Calculated properties

Sc6InS4 in Cmcm, no. 63 was studied in r2SCAN, where its bare Drude plasma energy equals 2.21 eV, its lowest principal unscreened plasma frequency equals 1.59 eV, its Q_LSP (−ε′/ε″) at 633 nm equals 0.50, its fraction of incident sunlight absorbed by an opaque specimen equals 45 %, its VLT (10 nm film) equals 45 % and its average imaginary part of the interband relative permittivity (800–2500 nm) equals 33.